DFT results

r2SCAN ΔSCF on r2SCAN+rVV10 geometries run on SiO2(101) (α-cristobalite, single SiOH: 4.9 nm⁻²), O atom (in HORu; bonded to H and Ru; accepting an H bond from O) of the adsorbed product of the step O-Ru(C5H5)* + H2O + H2O → O-Ru(OH)* + CpH + H2O (earlier: RuCp2 binds at O-H and loses Cp as CpH), coverage 0.61 per nm² (remark: its lab check passed, but had no case like this; the product may have lower forms) finished: O 1s binding energy (referenced to the vacuum level of the adsorbate-free surface, calibrated to one measured line) = 536.98 eV, EB(O 1s) − EB(substrate O 1s) = -0.99 eV, initial-state contribution to the O 1s core-level shift relative to the substrate peak = -0.61 eV, final-state (screening) contribution to the O 1s binding energy shift from the substrate line = -0.38 eV